Computed values

Compound, Symmetry, System, Method, Remark, Result
"aqueous Si-N bond scission in Si(OSiH3)(NH2)2-NHSiH3, a silicon oxynitride cluster, by 2 HF", -, "associative alternative to the most favorable pathway found, 1 M etchant as a preformed complex, 3 added explicit waters", LC-ωPBE-D3(BJ)/SMD//B3LYP-D4, this method missed its lab check; ωB97M-V's Si-N barriers are far below those from measured etch rates, Gibbs energy barrier at 25 °C (largest rise from the reactants or any minimum reached first) 58.9 kJ/mol
non-crystalline In-Ga oxide of metal composition In:Ga = 1:2, -, "O atom (bonded to 2 In and 1 Ga at 1.83 to 2.20 Å), quenched sample no. 7, free of defects", r²SCAN, "such values missed their lab check; a learned potential made the glass; the sign means little, as η is near 1", quadrupole coupling C_Q of ¹⁷O 3.59 MHz; field-gradient asymmetry η 0.91
α-cristobalite SiO2(101) surface with 4.9 single silanol groups per nm², -, "band of the O-H stretch of hydrogen-bonded OH bonded to Si (one mode per cell) at the reacting site after the step O-HfBr3* + H2S → O-HfBr2(SH)* + HBr (earlier: HfBr4 binds at O-H and loses Br as HBr), 1.6 nm² surface cell", rev-vdW-DF2, the product may have lower forms, mean length of the stretching bonds 0.992 Å
hydroxylated β-Ga2O3(010) surface with 5.8 terminal and 5.8 bridging OH groups per nm², -, "Cl atom (in Cl5Si2; bonded to Si; accepting an H bond from O) of the adsorbed product of the step O-H* + Si2Cl6 → O-Si(SiCl3)Cl2* + HCl (SiCl3 = trichlorosilyl), 0.73 nm⁻² coverage", PBEsol ΔSCF on r2SCAN+rVV10 geometries, not checked against measurements; the product may have lower forms, core-level Cl 2p3/2 binding-energy shift (relative to Cl bonded to Si in gaseous Si2Cl6) -3.07 eV
cubic CuBe, "Pm-3m, cubic", "under (110)[1-11] shear, all other stress components relaxed", r²SCAN, -, distance between the Cu-Cu neighbours that the load stretches most (at 14% shear strain) 2.941 Å; distance between the Cu-Cu neighbours that the load stretches most (at 17.5% shear strain) 3.015 Å; distance between the Cu-Cu neighbours that the load stretches most (at 19.2% shear strain) 3.049 Å
amorphous In-Zn oxide (In:Zn = 1:5), -, "O atom (bonded to 1 In and 3 Zn; 3.86 Å from the defect) at an O vacancy holding two H (charge +2; as one H on metal and a hydroxyl; the missing O was bonded to 2 In and 2 Zn; nearest metals Zn at 1.9 Å, Zn at 1.9 Å, In at 2.6 Å, In at 2.9 Å and Zn at 3.3 Å)", HSE06 on r2SCAN geometries, such values missed their lab check; a learned potential made the glass, quadrupole coupling C_Q of ¹⁷O 1.69 MHz
bare In0.5Ga0.5As(110), -, "surface Ga atom (bonded to 3 As, and to O of the adsorbate; 0.6 Å below the adsorbate-free surface's top heavy atom) beside intact adsorbed acetic acid, coverage 0.69 per nm²", r2SCAN ΔSCF on r2SCAN+rVV10 geometries, "its lab check passed, but had no case like this; the alloy is an ordered stand-in", core-level Ga 2p3/2 binding-energy shift (relative to the substrate's own line) 0.14 eV; initial-state part of the Ga 2p3/2 shift (relative to the substrate's own line) -0.21 eV; final-state (screening) part of the Ga 2p3/2 shift (relative to the substrate's own line) 0.35 eV
reconstructed OH-terminated amorphous Al2O3 after addition of HF at 5.4 per nm², -, "recoil ejection of H2O from the surface, centre-of-mass kick of 1.136 eV on H2O away from the surface along its normal, not covalently bonded, O lying 0.96 Å below the highest atom, 1.11 nm² cell, 0 K, single run", r2SCAN molecular dynamics, "may be off, as the trajectory didn't conserve energy well; a learned potential made the glass", greatest force pulling the H2O back 0.64 eV/Å; rise of the H2O at the greatest force 0.35 Å; angle of its flight from the normal (as the H2O comes clear) 15 degrees; kinetic energy of its lateral motion (as the H2O comes clear) 0.02 eV; kinetic energy of its rotation and vibration (as the H2O comes clear) 0.03 eV; kinetic energy of the slab (as the H2O comes clear) 0.06 eV
baddeleyite-type HfO2, -, "Al substituting for Hf paired with Al substituting for Hf, overall spin moment 1 μB when the defect charge is -1, 0 μB when it is -2, metastable arrangement when it is -1", HISS, one charge is never the lowest (negative U); such values missed their lab check, emission width at 0 K (electron capture at charge -1) 0.60 eV
"aqueous cleavage of the Si-Ge bond of SiH2-Ge on an edge of a ten-atom cage cut from silicon and capped with H, as on a (100) face, with Si elsewhere (a cluster model of SiGe) by HF2⁻", -, "microsolvated by 3 extra waters, 1 mol/L etchant, associative route", ωB97M-V/SMD//B3LYP-D4, "this method missed its lab check; rough, as its top isn't a saddle; ωB97M-V's barriers for Ge and SiGe are far above those from measured etch rates", gas-phase electronic part of the Gibbs energy barrier at 25 °C -70.9 kJ/mol; continuum solvation part of the Gibbs energy barrier at 25 °C 89.8 kJ/mol; zero-point part of the Gibbs energy barrier at 25 °C 2.4 kJ/mol; thermal enthalpy part of the Gibbs energy barrier at 25 °C 4.6 kJ/mol; entropic (-TΔS) part of the Gibbs energy barrier at 25 °C 44.1 kJ/mol
Cu, Fm-3m, "cleavage through a sheet of Cr on Cu sites in the (100) plane, 3.92 Cr per nm² or 1 per 4 primitive cells of the plane, neutral cell, cut between atomic planes 1.79 Å apart", r²SCAN, -, rigid separation energy (at a rigid opening of 0.25 Å) 0.250 J/m²; rigid separation energy (at a rigid opening of 0.45 Å) 0.656 J/m²; rigid separation energy (at a rigid opening of 0.58 Å) 0.953 J/m²; rigid separation energy (at a rigid opening of 0.65 Å) 1.115 J/m²; rigid separation energy (at a rigid opening of 0.9 Å) 1.663 J/m²; rigid separation energy (at a rigid opening of 1.4 Å) 2.490 J/m²
Mo2C, Pbcn, "interstitial N, N takes a site of C and pushes that atom out, under 1 bar of N2, if no compound forms", PBEsol on rescaled r2SCAN geometries, "not checked against measurements; the lowest interstitial has a host atom off its site, which may take a high barrier to reach; in the undisturbed crystal it would dissolve less, bind to vacancies more strongly and perhaps move faster", log10 of the solubility in N atoms per host atom (100 °C) -9.1; log10 of the solubility in N atoms per host atom (400 °C) -7.1; log10 of the solubility in N atoms per host atom (800 °C) -6.0